Computed values

BEEF-vdW gives Pb2Ge3 in R3m (remark: doubtful: it includes the strain energy of another functional's geometry) a formation energy of 0.26 eV/atom.

RPA@r2SCAN gives zinc-blende ZnPo a formation energy of -0.39 eV/atom.

WC predicts that Cd5Cu in Cmmm (remark: doubtful: the k-mesh, or the interpolation on it, may be too coarse) has a density of states within about 0.2 eV of the Fermi level of 0.364 states/eV per atom.

HSE predicts that Ge2ZrF8 in C2/m (+0.5% uniaxial strain along [010]) has a theoretical smallest direct gap of 5.695 eV.